{"formula": "Zn2P2S6", "sg": "C2/m", "xc": "r2SCAN+rVV10", "isochoric specific heat at 298 K [J/(g K)]": 0.555}
{"formula": "ScSbSe3", "sg": "P21/m", "xc": "r2SCAN+rVV10", "rms displacement at 298 K (Se, a) [Å]": 0.102, "rms displacement at 298 K (Se, b) [Å]": 0.096, "rms displacement at 298 K (Se, c) [Å]": 0.106}
{"formula": "As2LaP", "sg": "Pm", "case": "valence-band holes", "xc": "r2SCAN with spin–orbit coupling", "remark": "The undoped crystal's own electrons and holes change the coefficient by 10 μV/K or more up to 10¹⁹ per cm³ at 300 K, up to 10²⁰ at 600 K and up to 10²¹ at 900 K, and the second set's often at heavier doping and lower temperature too. Those values, of which some even have their sign reversed, hang on the overlap, and on giving electrons and holes the same relaxation time. r2SCAN can close a real gap. HSE06 gives these bands no gap", "Seebeck coefficient at 300 K (doping 1e+18 per cm³) [μV/K]": -3, "Seebeck coefficient at 300 K (doping 1e+19 per cm³) [μV/K]": 78, "Seebeck coefficient at 300 K (doping 1e+20 per cm³) [μV/K]": 154, "Seebeck coefficient at 300 K (doping 1e+21 per cm³) [μV/K]": 82}
{"formula": "AlCa3N3", "sg": "Cmce", "xc": "r²SCAN", "highest phonon frequency [cm-1]": 710, "highest longitudinal phonon frequency at gamma [cm-1]": 710, "mean phonon frequency [cm-1]": 335, "Debye temperature of the mean phonon frequency [K]": 642, "widest phonon gap [cm-1]": 25, "zero point energy [meV/atom]": 62.2}
{"formula": "MnPtPaO6", "sg": "C2/c", "case": "at 300 K", "xc": "r²SCAN", "lattice thermal conductivity [W/(m K)]": 5.3, "isotopically pure lattice thermal conductivity [W/(m K)]": 5.3, "lattice thermal conductivity in 100 nm grains [W/(m K)]": 3.8, "lattice thermal diffusivity [mm²/s]": 2.0, "isochoric heat capacity [MJ/(m³ K)]": 2.68, "heat capacity weighted anharmonic linewidth percent of frequency": 1.3}
{"formula": "chalcopyrite AlCuSe2", "xc": "r²SCAN", "remark": "signs depend on the cell's orientation", "piezoelectric stress coefficient (e14) [C/m²]": 0.06, "piezoelectric stress coefficient (e36) [C/m²]": 0.03}
{"formula": "BiScO4", "sg": "Cmmm", "xc": "r2SCAN with spin–orbit coupling", "remark": "The undoped crystal's own electrons and holes change the coefficient by 10 μV/K or more up to 10¹⁹ per cm³ at 900 K, and the second set's often at heavier doping and lower temperature too. Those values, of which some even have their sign reversed, hang on the gap, and on giving electrons and holes the same relaxation time. r2SCAN usually makes a gap too narrow. HSE06 gives these bands a gap of 1.80 eV", "undoped conductivity over relaxation time (600 K) [×10¹⁸ per Ω m s]": 0.0024, "undoped conductivity over relaxation time (900 K) [×10¹⁸ per Ω m s]": 0.055}
{"formula": "Al2Cu2S3Se", "sg": "C2", "case": "T = 300 K", "xc": "r²SCAN", "frequency below which heat is carried in 100 nm grains (50%) [cm-1]": 50, "frequency below which heat is carried in 100 nm grains (90%) [cm-1]": 138}